{"compound": "La2CuAl3", "space_group": "P6/mmm, hexagonal", "method": "r²SCAN", "formation energy [eV per atom]": -0.41}
{"compound": "Zr2Nb3AlGeSi2", "space_group": "P41", "method": "r²SCAN", "tensile modulus [GPa]": 268}
{"compound": "mullite-type Bi2Fe4O9", "method": "r2SCAN+U", "theoretical energy gap [eV]": 2.60, "measured": "band gap 2.1 eV (approximate value)"}
{"compound": "NaSr4SiS4", "space_group": "C2", "method": "r²SCAN", "formation energy [eV per atom]": -1.96}
{"compound": "Ca5Y2O8", "space_group": "C2/m, monoclinic", "method": "HSE", "theoretical energy gap [eV]": 5.44}
{"compound": "Ba2HfTaO6", "space_group": "P4/mmm, tetragonal", "system": "neutral O vacancy defect", "method": "r²SCAN", "change in net spin moment caused by a single vacancy [Bohr magnetons]": 1.39}
{"compound": "Fe2VAl", "space_group": "R3m, rhombohedral", "system": "neutral Fe vacancy defect, Fe-rich growth conditions", "method": "r²SCAN", "formation energy E_f [eV]": 1.45}
{"compound": "K2C2O4·H2O", "space_group": "C2/c, monoclinic", "method": "derived from HSE06, and from the study of self-trapping (r2SCAN, with the carrier's self-interaction removed)", "theoretical band-gap energy reduced by the depth of the small hole polaron level [eV]": 1.97}
{"compound": "CuAlSi2As4", "space_group": "Pmn21, orthorhombic", "method": "r²SCAN", "incompressibility [GPa]": 81}
{"compound": "Zn4PSe2I", "space_group": "I-42m", "method": "r²SCAN", "theoretical energy gap [eV]": 1.78}
{"compound": "MgPd5Te", "space_group": "P4/mmm", "method": "GGA-PBEsol", "density ρ [g cm⁻³]": 9.79, "energy above the lowest-energy combination of other phases [meV/atom]": -35, "electronic DOS g(EF) [per eV per atom]": 0.26}
{"compound": "t-HfO2", "method": "r²SCAN", "mean surface energy of the equilibrium morphology [J/m^2]": 1.34, "relative area of the most exposed facet family in the Wulff construction [%]": 43, "flatness of the crystal's equilibrium form": 1.25, "degree of elongation of the equilibrium particle shape": 1, "sphericity of the equilibrium crystal shape": 0.91, "formation energy of a 5 nm nanoparticle [eV per atom]": -3.632}